Simulation summary

rutile SnO2 in P4_2/mnm, tetragonal, aluminum incorporated on the tin sublattice adjacent to aluminum incorporated on the tin sublattice (AlSn–AlSn), charge 0, spin 1, about C1 symmetry, nucleus: Sn with 6 O at 2.02 to 2.26 Å, 4.86 Å from the atom with the most spin; DD-PBE0 on HSE06 geometries (remark: the isotropic part lacks core polarization); ¹¹⁹Sn isotropic hyperfine parameter 50.9 MHz; anisotropic part (A∥ − a)/2 of the ¹¹⁹Sn hyperfine interaction 2.52 MHz